Simulation summary

Calculations on Rb4AuI2Cl (space group Imma) with PET-OMat-S (machine-learned potential) yield a formation energy of -1.38 eV/atom.
Calculations on SrPdSn4 (space group Cmcm) with DFT (PBEsol) yield a formation energy of -0.51 eV/atom.
With r2SCAN meta-GGA, we obtain for Ag2HgSiSTe3 (space group Cm) a formation energy of -0.20 eV/atom.
Calculations on ScTi2Cr3 (space group P4/mmm) with MS-B86bl (remark: not the ground state; doubtful: it includes the strain energy of another functional's geometry) yield a formation energy of 0.20 eV/atom.
With DFT (PBEsol), we obtain for Zn3TlInSe6 (space group R3) a formation energy of -0.49 eV/atom.
Calculations on YPt2Ge2 (space group P4/nmm) with r2SCAN meta-GGA yield a formation energy of -0.94 eV/atom.
With DFT-LDA, we obtain for MnNiSn4 (space group P4/mmm) (remark: not the ground state; doubtful: it includes the strain energy of another functional's geometry) a formation energy of 0.09 eV/atom.
With OFR2, we obtain for MoRuSi (space group P-6m2) a formation energy of -0.32 eV/atom.
With PBEsol+D3, we obtain for Hg2SSe (space group R3m) (38% unlike-species pairs, R3m ordering) (remark: doubtful: it includes the strain energy of another functional's geometry) a formation energy of -0.29 eV/atom.
With WC, we obtain for Li3AuCl4 (space group R3m) (remark: doubtful: it includes the strain energy of another functional's geometry) a formation energy of -1.34 eV/atom.
Calculations on ScGaMgO4 (space group R3m) with MACE-MPA-0 (machine-learned potential) yield a formation energy of -2.83 eV/atom.
With OFR2, we obtain for TiNi6Zn (space group P-6m2) (remark: doubtful: it includes the strain energy of another functional's geometry) a formation energy of -0.26 eV/atom.
Calculations on Pt3Te2 (space group Cmcm) with PET-OMat-S (machine-learned potential) yield a formation energy of -0.11 eV/atom.
With DFT (PBEsol), we obtain for Co3Al2Si (space group P4/mmm) (in the ferromagnetic phase) a formation energy of -0.64 eV/atom.
Calculations on CdZn3S3Se (space group Cm) with N12 yield a formation energy of -0.66 eV/atom.
Calculations on YRu4Si6 (space group I-42m) with DFT (PBEsol) yield a formation energy of -0.61 eV/atom.